BeSn2ZnTe4 (space group C2/m) by HSE06 => density of electronic states g(E) within roughly 0.2 eV on either side of the Fermi level 0.192 states/eV per atom
Ti3RuPt2Si3 (space group P3m1) by PBEsol (remark: doubtful: the average over energy may be far from the value at the Fermi level itself, and can even change the other way) => density of electronic states g(E) within roughly 0.2 eV on either side of the Fermi level 0.556 states/eV per atom
CaCd5As4 (space group P-3m1) by r2SCAN => density of electronic states g(E) within roughly 0.2 eV on either side of the Fermi level 0.088 states/eV per atom
Mg2Sn2HgTe5 (space group P1), on the lattice of Cd2Sn2HgTe5 by r2SCAN => density of electronic states g(E) within roughly 0.2 eV on either side of the Fermi level 0.271 states/eV per atom
Mn7Sn (space group Fm-3m) by PBEsol (remark: doubtful) => density of electronic states g(E) within roughly 0.2 eV on either side of the Fermi level 1.204 states/eV per atom, spin polarisation near the Fermi level 9.84 %, largest single-site spin moment (m_max) 2.207 μ_B
NiSi (nickel monosilicide) (space group Pmmn), +1.12% shear strain between [001] and [010] by HSE06 => density of electronic states g(E) within roughly 0.2 eV on either side of the Fermi level 0.186 states/eV per atom, mean carrier speed at the Fermi energy 8.399 10⁵ m/s
L12 PdCu3 (space group Pm-3m), -1% uniaxial strain along [111] by LDA (VWN) => density of electronic states g(E) within roughly 0.2 eV on either side of the Fermi level 0.381 states/eV per atom, mean carrier speed at the Fermi energy 6.819 10⁵ m/s
Cu2Al3 (space group P-3m1), +2.4% uniaxial strain along [1-100] by PBEsol => density of electronic states g(E) within roughly 0.2 eV on either side of the Fermi level 0.275 states/eV per atom, strain energy per atom 2.549 meV per atom, tension-positive uniaxial stress 2.349 GPa
Zr6AuSn (space group Pm-3) by PBEsol => density of electronic states g(E) within roughly 0.2 eV on either side of the Fermi level 0.590 states/eV per atom, GH 65.60 GPa, isotropic Young's modulus in the Voigt–Reuss–Hill (VRH) scheme 166.8 GPa, C11 240.7 GPa, C12 61.65 GPa, C44 53.18 GPa
Ag6InSn (space group P-6m2) by mTASK => density of electronic states g(E) within roughly 0.2 eV on either side of the Fermi level 0.265 states/eV per atom
WNi3AlGa (space group P4mm) by LDA => density of electronic states g(E) within roughly 0.2 eV on either side of the Fermi level 0.614 states/eV per atom
LaYMgAl (space group P4mm) by AM05 => density of electronic states g(E) within roughly 0.2 eV on either side of the Fermi level 0.849 states/eV per atom, mean carrier speed at the Fermi energy 2.190 10⁵ m/s